Calculated properties

B on the Ga site in ordered In0.75Ga0.25As (space group No. 38) (on 1 of 4 sublattice sites) was studied in DFT (PBEsol), where its energy of substitution equals 1.9 eV.

Within DFT (r2SCAN), Al substituting for Cd in CdZn3Te4 (space group R3m) (1 in 4) (remark: doubtful) is found to have an energy of substitution of 1.2 eV.

Within DFT (PBEsol), Sb on the Te site in PtSeTe (space group No. 12) (on 1 of 12 sublattice sites) is found to have an energy of substitution of 0.0 eV.

Pb on the In site (10-fold site) in BaLa3In2 (space group No. 26) (on 1 of 8 sublattice sites) was studied in PET-OMat-S (machine-learned potential), where its energy of substitution equals -0.3 eV.